Computed values

crystal & space group & system & method & remark & electron affinity [eV] & measured \\
\hline
B-type Y$_{2}$O$_{3}$ & - & (100) surface, d$_{slab}$ = 11.3 Å & DFT (PBE) & - & 1.2 & Y2O3 (Ia-3): electron affinity 1.84 eV \\
SnGeO$_{4}$ & Cmmm & (100) surface, d$_{slab}$ = 6.5 Å & RPBE & - & 6.7 & - \\
Ge$_{2}$CO$_{2}$ & I$\bar{4}$m2 & two-dimensional structure, 3 monolayers & PBE+D3(BJ) & - & 6.0 & - \\
AlNbO$_{4}$ & Pbcn & (010) surface, d$_{slab}$ = 11.3 Å & r²SCAN+D3(BJ) & - & 3.9 & - \\
CdCl$_{2}$ & R$\bar{3}$m & two-dimensional structure, layer count 1 & DFT (LDA) & - & 4.5 & - \\
In$_{2}$PSb & P3m1 & (11$\bar{2}$0) surface, d$_{slab}$ = 4.4 Å & revPBE+D3(BJ) & - & 3.3 & - \\
SnGe$_{2}$SeTe$_{2}$ & P3m1 & (11$\bar{2}$0) surface, d$_{slab}$ = 8.3 Å & hybrid DFT (HSE06) & - & 3.9 & - \\
InBP$_{2}$ & R3m & (11$\bar{2}$0) surface, d$_{slab}$ = 5.4 Å & DFT (PBEsol) & - & 4.1 & - \\
LiVOS & R3m & (11$\bar{2}$0) surface, d$_{slab}$ = 7.4 Å & DFT (PBEsol) & doubtful: the cells may differ in a second way, such as a distortion that only some of them made, so their differences needn't come from the stated change & 3.8 & - \\
antifluorite Li$_{2}$Se & - & (111) surface, d$_{slab}$ = 13.7 Å & DFT (PBEsol) & - & 1.5 & - \\
Ga$_{2}$Al$_{3}$As$_{3}$Sb$_{2}$ & Cm & (010) surface, d$_{slab}$ = 6.3 Å & DFT (PBE) & - & 4.8 & - \\
GaTeCl & Pnnm & two-dimensional structure, 3 monolayers & PBE+D3(BJ) & - & 4.3 & - \\
InAlS3 & Cm & sheet, 2 layers & revPBE+D3(BJ) & doubtful & 5.2 & - \\
β-PbF$_{2}$ & - & (111) surface, d$_{slab}$ = 13.6 Å & DFT (PBEsol) & - & 2.4 & - \\
rhombohedral GeSb$_{2}$Te$_{4}$ & - & two-dimensional structure, layer count 1 & rev-vdW-DF2 & - & 4.3 & - \\
Al$_{2}$PSb & P3m1 & (11$\bar{2}$0) surface, d$_{slab}$ = 10.2 Å & DFT (PBEsol) & - & 4.1 & - \\